First-principles data

monoclinic HfO2 (space group P21/c), Cu_Hf, charge state 0, total spin 1/2, approximate point group C1 by r²SCAN on HSE06 geometries (remark: a lower, rearranged state exists) -> net spin on all the Cu atoms 0.00 electrons, net spin on all the Hf atoms -0.03 electrons, net spin on all the O atoms 1.03 electrons
third transition state in the aqueous cleavage of the Al-O bond of Al(OH)2(H2O)-OSi(OH)3 (a cluster model of a silicate of Al) by H2O2 (keeping its O-O bond), 3 further explicit waters, etchant at 1 mol/L, a path on which the metal first binds the new group; at this point: H transfer by B3LYP-D4/C-PCM -> Al-O distance (bond to the leaving group) 1.864 Å, magnitude of the imaginary frequency 561 cm-1
Sn–O bond cleavage in Sn(OH)2F-OSn(OH)3 (a cluster model of SnO2) by HF together with H3O⁺ in aqueous solution, reactants plus 3 explicit H2O, preformed etchant complex conc. 1 M, incoming group attaches to the metal first by ωB97M-V/C-PCM//B3LYP-D4 (remark: this method missed its lab check; in ωB97M-V/SMD it lies below a neighboring minimum, so is no barrier from that side; includes the metal's uptake of water; the metal may hold too few waters; forms with a further bridge, which can be much lower, were left out) -> Gibbs energy of the second transition state relative to the separated reactants (2 H transfers, 25 °C) -105.4 kJ/mol
gaseous InMe2(OH2)⁻, singlet, in loosely held pieces, anion of: aquadimethylindium by ωB97X-D3(BJ) -> zero-point energy 2.466 eV
indium zinc oxide (amorphous, 5 In per 1 Zn), O atom (bonded to 2 In and 2 Zn at 1.98 to 2.18 Å), no defects, quench #1 by HSE06 on r²SCAN geometries (remark: such values missed their lab check; a learned potential made the glass; the sign means little, as η is near 1) -> quadrupole coupling C_Q of ¹⁷O -2.23 MHz
(11-20)-plane 180° domain wall of wz-Al0.542Sc0.458N, armchair polarity-inversion boundary, single sample of random alloy occupancy over 240 sites by r²SCAN on r²SCAN+rVV10 geometries (remark: not checked against measurements) -> wall energy 161 mJ/m², mean barrier for the wall to move one step, held flat 119 mJ/m²
substitutional Co on the W site in freestanding 2H-WS2 monolayer by HSE (remark: such sites, shapes and spins missed their lab check) -> net spin moment (charge +1) 2 μB, distance from the Co atom to its nearest neighbour, S (charge +1) 2.42 Å, Bader charge of the Co atom (charge +1) 0.85 e, net spin moment (charge 0) 3 μB, distance from the Co atom to its nearest neighbour, S (charge 0) 2.39 Å, Bader charge of the Co atom (charge 0) 0.88 e
bare Ru(0001), bis(ethylcyclopentadienyl)ruthenium adsorbed on a full inhibitor layer of hexafluoroacetylacetone (enol) (bound by Hhfac → C5HO2F6* + ½ H2; 2.5 per nm²), less one molecule per cell,, 1.57 nm² cell by transition-state theory on optB88-vdW//r²SCAN+rVV10 (remark: not checked against measurements; with estimated vibrations) -> Arrhenius activation energy of molecular desorption (250 °C) 1.56 eV, log10 of the rate constant of molecular desorption in s⁻¹ (150 °C) -0.2, log10 of the rate constant of molecular desorption in s⁻¹ (250 °C) 3.4, log10 of the rate constant of molecular desorption in s⁻¹ (350 °C) 5.8